According to DFT-r2SCAN, In4Y2O9 (space group Cm) ((001) in-plane biaxial strain of +1%) has an energy relative to the unstrained structure of 2.080 meV per atom and an average in-plane stress (tensile positive) of 2.849 GPa.
According to DFT-PBEsol, AlGaCa (space group P6_3/mmc) (in the CaGaSn lattice) has an average nearest-neighbor distance ⟨d_NN⟩ of 2.830 Å and a mean Al-site bond distance (CN = 3) of 2.578 Å.
At the MS0 level, FeV15 (space group Cmmm) (at p = 4 GPa) shows a density of states within about 0.4 eV of the Fermi energy of 1.409 states/eV per atom.
At the mBEEF level, Ga4NAs2P (space group R3m) (at p = 2.5 GPa) shows a density of states within about 0.2 eV of the Fermi energy of 0.050 states/eV per atom.
According to LAK, SnCdAg2S2Se2 (space group Aem2) (remark: doubtful: it includes the strain energy of another functional's geometry) has a formation energy of -0.41 eV per atom.
At the DFT-PBEsol level, AlVO3 (space group C2/m) (spins 120° spiral) shows an average nearest-neighbor distance ⟨d_NN⟩ of 1.875 Å.
At the HSEsol level, Ga4CuIr3La2 (space group P-4m2) shows a calculated bandgap of 0.00 eV.
According to DFT-r2SCAN, PbAuSb (space group F-43m) (in the AuSnSb lattice) has a bulk modulus B of 88 GPa.